compound & symmetry & system & functional & local magnetic moment of the topmost V atoms [μB] \\
\hline
VAg6F12(10-11) surface & R-3, rhombohedral & outermost layer AgF2, subsurface Ag & r²SCAN & 0.41 \\